First-principles data

hydroxylated wurtzite ZnO(0001), with 5.6 bridging OH per nm², C atom (in C2H6InO; bonded to 2 H, C and In) of the adsorbed product of the step O-InEt2* + H2O → O-InEt(OH)* + C2H6 (earlier: InEt3 binds at O-H and loses Et as C2H6), coverage 0.92 per nm²; r2SCAN ΔSCF on r2SCAN+rVV10 geometries (remark: its lab check passed, but had no case like this; the slab has an unscreened polarization field; the slab's own field lowers the top's lines by roughly 0.2 eV against the substrate's; the product may have lower forms); C 1s core ionization energy (relative to the vacuum level of the surface with no adsorbate, calibrated using one experimental peak): 287.73 eV
Si on Ga's site with added H near the interface of Al2O3 on GaN(0001), depth 6.1 Å in the GaN, Ga-polar (0001) face against Al₂O₃, interface 1; r2SCAN (remark: one site in one model; the passivant doesn't stay bonded at the defect; not checked against measurements); binding energy of H relative to a free H atom (positive if bound), charge state +1 before and after binding: -0.58 eV; H binding energy E_b (free-atom reference, E_F at the GaN VBM, positive = bound): 2.21 eV; hydrogen binding energy referenced to the isolated atom (Fermi energy at the center of the GaN bandgap, positive if favorable): 1.03 eV
diamond cubic elemental silicon, Ga_Si-Mnᵢ, charge +1, spin 5/2, about C3v symmetry, nucleus: Ga with 4 Si at 2.33 to 2.49 Å and 1 Mn at 2.47 Å, part of the defect, 2.47 Å from the atom with the most spin; r2SCAN on HSE06 geometries (remark: the isotropic part lacks core polarization; in a test radical the isotropic part was over 25% off the all-electron value); Fermi contact term for ⁶⁹Ga: -13.4 MHz; dipolar hyperfine coupling T(⁶⁹Ga) (A∥ = A_iso + 2T): -3.59 MHz
In-Ga-Zn oxide (amorphous, 1:3:6 metal atomic ratio), O atom (bonded to 1 In and 2 Ga; to 1 In, 2 Ga and 1 Zn without the defect; 3.69 Å from the defect) at interstitial H (charge +1; as a hydroxyl; nearest metals Zn at 2.3 Å, Zn at 2.4 Å, Zn at 2.5 Å, Zn at 2.6 Å and In at 2.8 Å); r2SCAN (remark: such values missed their lab check; a learned potential made the glass; includes a lasting rearrangement of the glass); ¹⁷O NMR quadrupolar coupling parameter C_Q: 4.35 MHz; EFG asymmetry parameter η: 0.85
gas-phase dissociative electron attachment e⁻ + NiH(iPr-amd) → Ni(iPr-amd) + H⁻, iPr-amd: N,N'-diisopropylacetamidinato; PBE0-D3(BJ)//ωB97X-D3(BJ) (remark: not checked against measurements); E_th (thermochemical, 0 K): 2.00 eV
ZnTe (F-43m) with As on 6.25% of the Te sites (1.1×10²¹ cm⁻³), periodic array of neutral dopants, at the undoped r2SCAN+rVV10 lattice, no spin-orbit coupling; TASK on r2SCAN geometries (remark: not checked against measurements); valence band maximum relative to the Fermi level: 0.235 eV; Fermi level position below the conduction band minimum: 2.762 eV
BaF₂ (barium difluoride) in Fm3̄m, cubic fluorite phase, [110] tensile loading, zero lateral and shear stresses; r2SCAN (remark: past the first instability in r2SCAN); volume strain ε_V in tension at ε = 17.5%: 8.7 %; volume strain ε_V in tension at ε = 20%: 10.4 %; volume strain ε_V in tension at ε = 22.5%: 12.2 %; volume strain ε_V in tension at ε = 25%: 14.1 %; volume strain ε_V in tension at ε = 27.5%: 16.1 %; volume strain ε_V in tension at ε = 30%: 18.2 %
gaseous Ti(NMe2)3(O2CH), name: tris(dimethylamido)(formato)titanium; G0W0@ωB97X-D3(BJ)//ωB97X-D3(BJ) (remark: not checked against measurements); electron binding energy of occupied level 19, numbered downward from the highest with degenerate levels taken together: 22.7 eV; electron binding energy of occupied level 20, numbered downward from the highest with degenerate levels taken together: 27.0 eV; electron binding energy of occupied level 21, numbered downward from the highest with degenerate levels taken together: 30.0 eV; electron binding energy of occupied level 22, numbered downward from the highest with degenerate levels taken together: 33.0 eV
α-aluminum(III) oxide, C_O-Cl_O, charge 0, spin 1/2, about C1 symmetry, nucleus: Al with 5 O at 1.78 to 2.03 Å and 1 Cl at 2.28 Å, 4.86 Å from the atom with the most spin; HSE06 (remark: the sign means little, as η is near 1); aluminum-27 nuclear quadrupole coupling eQV_zz/h: 5.03 MHz; EFG asymmetry parameter η: 0.92
a single W adatom at an A step (with a square microfacet) of Rh(111); PBEsol (remark: the same calculation in r2SCAN+rVV10 missed its lab check on metal adatoms; the adatom is metastable, as it's lower once it enters or rearranges the surface); adsorption energy at the step foot, relative to the free atom (negative = bound): -8.717 eV
single W atom adsorbed on a pseudomorphic Ag bilayer on Mo(110); r2SCAN+rVV10 (remark: probably depends on the cell's size; the added element's arrangement is assumed); shortest interatomic distance to Ag at the top of the lowest hopping barrier: 2.72 Å; adatom z coordinate at the saddle point of the easiest hop, with the clean surface's topmost atom at z = 0: 2.21 Å; Bader charge at the transition state of the lowest-barrier hop: 0.24 e; adatom local spin magnetic moment, magnitude, by Hirshfeld analysis at the saddle of the minimum-barrier hop: 4.32 Bohr magnetons
a-SnO₂, one triplet O2 molecule, at one cell's bottleneck, in a ring of 6 Sn and 6 O atoms, centred 1.28 Å from the nearest atom of the undisturbed glass, closest contact O to O 2.15 Å; r2SCAN+rVV10 (remark: a learned potential made the glass; bonds of the glass change; the search can miss sites where the gas takes an electron or reacts; a lower path may be missing; the top is approximate, as no saddle converged); hop length: 2.0 Å; maximum host-atom displacement between the endpoints of the migration step: 2.0 Å; E_m of that single hop from its higher-energy site (coarser settings): 0.21 eV; single-hop migration barrier from the deeper site (coarser settings): 0.94 eV
α-quartz SiO2(10-10) with 7.6 vicinal silanols per nm², etch step (*O)2Si(OH)2 + H2O(g) → (*O)Si(OH)3 + *OH (H2O breaking the Si-O back bond, with a neighbouring group of the surface as the proton's relay; once the site has reacted with 1 H2O), 1.31 nm² cell; transition-state theory on HSE06-D3(BJ)//r2SCAN+rVV10 with a ωB97M-V cluster correction (remark: r2SCAN+rVV10 missed its lab check on barriers; a higher saddle may lie on the way); log₁₀ of the barrier-crossing rate (s⁻¹ per free site) from the gas phase at 25 °C and 1 Torr: -18.5; log₁₀ of the barrier-crossing rate (s⁻¹ per free site) from the gas phase at 250 °C and 1 Torr: -10.2; log₁₀ of the barrier-crossing rate (s⁻¹ per free site) from the gas phase at 600 °C and 1 Torr: -5.7; log10 of the rate constant in s⁻¹ for reaction from the adsorbed state at 25 °C: -16.9; log10 of the rate constant in s⁻¹ for reaction from the adsorbed state at 250 °C: -4.8; log10 of the rate constant in s⁻¹ for reaction from the adsorbed state at 600 °C: 1.7
zincblende gallium monoarsenide in F4̄3m, Co_Ga defect, charge -1, spin 3/2, about Td symmetry, nucleus: As with 4 Ga at 2.45 to 2.46 Å, 6.18 Å from the atom with the most spin, mean of 12 alike; HSE06; ⁷⁵As NQCC: -7.44 MHz; EFG asymmetry parameter η: 0.03; integrated spin magnetization in the atom's Voronoi volume: 0.007 electrons; local s-channel spin population (PAW-sphere projection): 0.001 electrons; net p-electron spin within the atom's projector augmented-wave sphere: 0.003 electrons
bare rutile TiO2(110), ordered monolayer of the carboxylic acid C13H10O2 (R-COOH → RCOO* + H*, R = biphenyl-4-yl, H* on a surface anion), 3.49 molecules per nm², 2 per cell; optB88-vdW on rev-vdW-DF2 geometries (remark: this kind of calculation missed its lab check; sensitive to the slab's thickness; such changes were mostly too negative); ΔΦ (vacuum level shift, no band bending): -1.74 eV
amorphous indium-zinc oxide (1:1 In:Zn), O atom (bonded to 2 In and 2 Zn; 2.71 Å from the defect) at interstitial H (charge -1; as H on metal; nearest metals Zn at 1.6 Å, Zn at 1.6 Å, In at 2.9 Å, In at 2.9 Å and In at 3.2 Å); HSE06 on r2SCAN geometries (remark: such values missed their lab check; a learned potential made the glass; usually not the lowest form at this charge; includes a lasting rearrangement of the glass); ¹⁷O NMR quadrupolar coupling parameter C_Q: 1.28 MHz
β-Si3N4(0001) with 6.0 NH2 and 6.0 NH per nm², band of the antisymmetric N-H stretch of NH2 bonded to Hf (the lower in wavenumber of 2 such; one mode per cell) at the reacting site after the step N-HfCl2(NH2)* + NH3 → N-HfCl(NH2)2* + HCl (earlier: HfCl4 binds at N-H and loses Cl as HCl, then NH3 replaces the grafted group's Cl with NH2, releasing HCl), 1.5 nm² cell; rev-vdW-DF2 (remark: such values missed their lab check in r2SCAN+rVV10; the product may have lower forms); harmonic wavenumber: 3398 1/cm
substitutional Ru (on Si) at the (101) twin interface in Strukturbericht C54 TiSi₂, solute coverage 2.49 nm⁻², axes a < b < c; LAK + Landauer transport (remark: the same calculation in r2SCAN missed its lab check on pure metals' clean boundaries; may not be converged); segregation-induced change in GB specific resistance: 0.703 fΩ m²; area-specific resistance: 1.67 fΩ m²; mean reflection coefficient for electrons: 51.9 %; Landauer G/A: 0.3112 ×10¹⁵ S/m²
amorphous indium-gallium oxide (1:1 In:Ga), Ga atom (bonded to 4 O; 2.62 Å from the defect) at an O vacancy with one H 2.5 Å away (charge -1; as H on metal; the missing O was bonded to 3 In; the metals nearest to the vacant site are In at 1.6 Å, In at 1.9 Å, In at 2.2 Å, Ga at 3.2 Å and In at 3.5 Å); r2SCAN (remark: not checked against measurements; a learned potential made the glass; metals trap two of the electrons, and in HSE06 such forms are almost never as stable as charge +1; without the cell's charged background, about 0.2 eV higher per unit of positive charge; with the core hole its sign may differ); initial-state chemical shift of the Ga 1s binding energy from its mean in the defect-free film: -0.28 eV; initial-state contribution to the Ga 1s binding energy shift, referenced to the same atom with no defect present: -0.12 eV
Ru(EtCp)2 on bare Pd(111), molecular adsorption, coverage 0.95 nm⁻²; vdW-DF2 (remark: partly dissociated, with a bond stretched by over 18%); shortest bond from adsorbate Ru to surface Pd: 2.70 Å
acid hydrolysis of the Ge-Ge bond of Ge(GeH₃)₃-GeH₃ with H₃O⁺ in aqueous solution (germanium cluster model), 3 additional explicit water molecules, 1 M etchant, direct pathway without adduct formation; PBE0-D3(BJ)/SMD//B3LYP-D4 (remark: this method missed its lab check); Gibbs free energy of association of the separated reactants into the reactant complex at 25 °C: 27.4 kJ/mol; Gibbs energy of activation Δ‡G at 25 °C referenced to the separated reactants (Ge–O bond making, Ge–Ge bond breaking, 2 hydrogen transfers): 188.9 kJ/mol; ΔG(separated reactants → product complex) at 25 °C: 66.8 kJ/mol
wurtzite GaN in P63mc, Mn on Ga's site next to interstitial Be, charge +2, Cs symmetry, local vibrational mode: the highest of 7; r2SCAN; Δω_harm (¹⁴N → ¹⁵N at an N site 1.64 Å from the defect Be): -4.7 1/cm
the reaction SiH3CH3* → CH3* + SiH3* on Co/Si-terminated CoSi(100) precovered with 1.9 (Cp) per nm², 1.56 nm² cell; rev-vdW-DF2 (remark: this method missed its lab check on clean surfaces' barriers; it may split as it lands); E_TS − E_IS, with the adsorbed reactant as initial state: 1.06 eV
the gas-phase dissociative ionization e⁻ + Cr(CO)5(NCMe) → Cr(CO)5 + MeCN⁺ + 2 e⁻, NCMe: acetonitrile; PBE0-D3(BJ)//ωB97X-D3(BJ) (remark: not checked against measurements); E_th (thermochemical, 0 K): 13.12 eV
Cu(111) (clean surface), C atom (bonded to 2 H and 2 C) of intact adsorbed (3-dimethylaminopropyl)dimethylindium, surface concentration Γ = 1.14 nm⁻²; PBEsol ΔSCF on r2SCAN+rVV10 geometries (remark: its lab check passed, but had no case like this; partly dissociated, with a bond stretched by over 18%; at best metastable, as a reacted form is lower); C 1s core-level binding energy (CLBE, Fermi-level reference, aligned to one measured peak): 284.25 eV
H-elimination step cyclo[CH(O)CHCHCHCHCH]* → cyclo[CCHCH(O)CHCHCH]* + H* on an W(110) slab; harmonic transition-state theory on r2SCAN+rVV10//rev-vdW-DF2 (remark: the same calculation in rev-vdW-DF2 missed its lab check on barriers); log10 of the forward rate constant in s⁻¹ at 200 °C: 7.7; log10 of the forward rate constant in s⁻¹ at 300 °C: 8.6; log10 of the forward rate constant in s⁻¹ at 400 °C: 9.3; common logarithm of the rate constant of the back reaction in s⁻¹ per site, at 300 °C and unit coverages: 2.0
amorphous gallium-zinc oxide (5:1 Ga:Zn), Ga atom (bonded to 4 O at 1.83 to 1.98 Å), no defects, quench #8; r2SCAN with semicore states (remark: such values missed their lab check; a learned potential made the glass); ⁷¹Ga quadrupole coupling constant (C_Q): -28.1 MHz
ZrO₂ (zirconium(IV) oxide) in Pca2₁, polar orthorhombic, axes b < c < a, shear on the (110) plane along [001], other stress components relaxed; r2SCAN; relative volume change at 1.4% shear strain: 0.0 %; relative volume change at 3.5% shear strain: 0.1 %; relative volume change at 5.2% shear strain: 0.3 %; relative volume change at 6.1% shear strain: 0.4 %; relative volume change at 7% shear strain: 0.5 %; relative volume change at 7.9% shear strain: 0.8 %
N on O's site near the interface of amorphous SiO₂ on amorphous InGaZnO₄ (model 2), a-InGaZnO₄ side of interface 2, d = 3.5 Å; HSE06 (remark: one site in one model; shallow levels aren't counted; includes a wider rearrangement of the stack; a more oxidized form may be more stable; a charge that is stable in HSE06 wasn't tried in r2SCAN; its depth differs with its charge); equilibrium charge state for E_F = E_VBM of a-InGaZnO₄: 5 e; equilibrium charge state at E_F = E_C in a-InGaZnO₄: -1 e
O_i near the a-HfO₂/a-In₂O₃ interface, located 2.9 Å inside the amorphous In₂O₃ layer from interface 2, coordinated by 1 Hf + 2 In at charge +1 and by 4 In at charge -2; HISS (remark: one site in one model; the defect moves or rebonds away from this site; not converged with the cell's size; its depth differs with its charge; the same calculation in HSE06 missed its lab check); U_eff (q = -1): -1.72 eV
Ga7AlAs8 in F-43m, Rh on Al's site, an ordered alloy; HSE06 (remark: a lower state may be missing); zero-phonon line for electron capture in charge state +1: 0.98 eV
gas-phase dissociative ionization e⁻ + TeCl(OSiMe3) → Te(OSiMe3)⁺ + Cl + 2 e⁻; ωB97M-V//ωB97X-D3(BJ) (remark: not checked against measurements); E_th (thermochemical, 0 K): 10.62 eV